Calculated properties

gaseous TiCl3(thf), name: trichloro(tetrahydrofuran)titanium | ωB97M-V//ωB97X-D3(BJ) (remark: not checked against measurements) | adiabatic electron affinity (AEA): 1.46 eV